Calculated properties

Ga2O3 in the amorphous phase, O atom (bonded to 3 Ga; 3.51 Å from the defect) at an O vacancy holding two H (charge 0; as two H on metals; the missing O was bonded to 4 Ga; nearest metals Ga at 1.8 Å, Ga at 2.1 Å, Ga at 2.2 Å, Ga at 2.3 Å and Ga at 3.2 Å)
functional: HSE06 on r2SCAN geometries
remark: such values missed their lab check; a learned potential made the glass
¹⁷O quadrupole coupling C_Q (eQV_zz/h): 7.12 MHz

decomposition of adsorbed CH3CCHC to adsorbed CH3C and adsorbed CHC on Ni/Si-terminated NiSi(111)
functional: RPBE//rev-vdW-DF2
remark: not checked against measurements
reaction energy for separately adsorbed reactants and products: 0.87 eV

zinc-blende SiGe [F-43m], vacancy-F pair (V_Ge–F_i), an ordered alloy, charge -2, spin 1/2, about Cs symmetry, nucleus: Si with 1 F at 1.62 Å and 3 Si at 2.33 to 2.34 Å, part of the defect, 4.12 Å from the atom with the most spin
functional: PBEsol on HSE06 geometries
remark: the isotropic part lacks core polarization
isotropic hyperfine constant a(²⁹Si): -0.32 MHz
A_dip(²⁹Si) (A∥ = A_iso + 2A_dip): -0.59 MHz

beta-Si3N4 [P63/m], Ti replacing Si, uncharged
functional: PBEsol (partly with r2SCAN force constants) + T-matrix
remark: not checked against measurements; this method makes the pure crystal's conductivity far too high
phonon frequency at the scattering resonance: 5.0 THz

substrate-free film of 10 cation layers cut parallel to (0001) from a wurtzite-type GaN crystal (P63mc), 2×2 lateral supercell (A = 35 Å²), F⁻ anions added on the positive polar face and H⁺ cations on the negative one, 3 per face
functional: one-shot HSE06 on r2SCAN+rVV10 orbitals and geometries
remark: not checked against measurements; sensitive to the arrangement of H; the k-mesh can miss a band edge
E_vac − E_CBM(bulk) at the positive polar face: 5.21 eV
electron affinity from the bulk CBM at the negative polar surface: 1.48 eV

InGaZnO4 in the amorphous phase, In atom (neighbours O at 2.02, 2.08, 2.10, 2.10 and 2.36 Å; nearest metal Ga at 3.20 Å; 3.57 Å from the defect) at interstitial H (charge 0; as H on metal; nearest metals Zn at 1.7 Å, Zn at 1.7 Å, Ga at 3.1 Å, Ga at 3.2 Å and Zn at 3.4 Å)
functional: LAK on r2SCAN geometries
remark: a learned potential made the glass; the structure isn't a minimum in HSE06; this form is never the stable one in HSE06
s-orbital spin population in the atom's PAW sphere: -0.001 electrons
p-projected spin density integrated over the atomic PAW sphere: -0.001 electrons
d-projected spin population within the atomic PAW sphere: 0.001 electrons

L12 Mg3In
functional: DFT (PBEsol)
remark: not checked against measurements
λ: 0.377
transport EPC constant λtr: 0.329
logarithmic mean phonon energy, ω_log: 13.2 meV

α-Al2O3, Cu replacing Al, charge -1, spin 1/2, about C1 symmetry, nucleus: O with 4 Al at 1.84 to 2.01 Å, 4.18 Å from the atom with the most spin
functional: r2SCAN on HSE06 geometries
remark: in a test radical the isotropic part was over 25% off the all-electron value
a_iso(¹⁷O): -3.33 MHz
anisotropic ¹⁷O hyperfine coupling constant b (A∥ = a + 2b): -1.01 MHz

gas-phase reaction Co(MeCp)(CO)2 → Co(MeCp)(CO) + CO
functional: CCSD(T)//PBE0-D3(BJ)
remark: a large T1 diagnostic
bond strength as the dissociation enthalpy at T = 298 K: 181.8 kJ mol⁻¹

ZnCl2 on the clean wurtzite ZnO(10-10) surface, 0.75 intact molecules per nm²
functional: ωB97M-V//r2SCAN+rVV10
remark: not checked against measurements
ΔE_ads (negative means binding): -2.95 eV

the aqueous cleavage of the As-O bond of As(OH)2-OAs(OH)2 (a cluster model of the native oxide of a III-V compound of As) by HF, 3 further explicit waters, etchant at 1 mol/L, direct path with no adduct
functional: PBE0-D3(BJ)/SMD//B3LYP-D4
remark: this method missed its lab check
complexation free energy at 25 °C (reactant complex minus separated reactants): 15.8 kJ mol⁻¹
Gibbs energy of activation Δ‡G with respect to the separate reactants (As-F forms as As-O breaks, transfer of 4 H, T = 25 °C): 71.0 kJ mol⁻¹
free energy of the product complex with respect to the isolated reactants at 25 °C: 8.7 kJ mol⁻¹

free-standing (110) slab of tetragonal (P42/nmc) HfO2 with 6 cation layers, hkl in the 3.6 × 3.6 × 5.2 Å cell setting, 1 NH3/26 Å² adsorbed on each face
functional: PBEsol on r2SCAN+rVV10 geometries
remark: not checked against measurements; the film left that phase as it relaxed, and what it became depends on the search; sensitive to the arrangement of H
vacuum-level difference ΔE_vac between the two sides (absolute value): 0.00 eV

gas-phase reaction InHI2 → InHI + I
functional: CCSD(T)//PBE0-D3(BJ)
remark: not checked against measurements
bond strength as the dissociation enthalpy at T = 298 K: 272.4 kJ mol⁻¹

clean (111) surface of iridium, Ru atom (in C5H5Ru; bonded to 5 C, and to 3 Ir of the surface) of the adsorbed product of the step RuCp2 → Ru(C5H5)* + C5H5*, areal coverage of 0.98 per square nanometer
functional: PBEsol ΔSCF on r2SCAN+rVV10 geometries
remark: its lab check passed, but had no case like this; its calibration, in a metal, may not carry over; the product may have lower forms; less sure for a transition metal in a compound
Ru 3d5/2 core-level binding energy relative to EF (calibrated against one experimental peak): 279.69 eV

ScHCl⁻ + Cl dissociation channel of electron attachment to an isolated ScHCl2 molecule
functional: r2SCAN-D4//ωB97X-D3(BJ)
remark: not checked against measurements
thermodynamic threshold energy at 0 K: 4.18 eV

an O vacancy holding two H in amorphous In-Ga oxide (In:Ga = 1:5), mean over sites, Fermi level at the conduction band minimum, against ½O2 and ½H2
functional: HISS
remark: a learned potential made the glass; not checked against measurements
defect formation energy, q = +2: 5.04 eV
defect formation energy, q = 0: 4.34 eV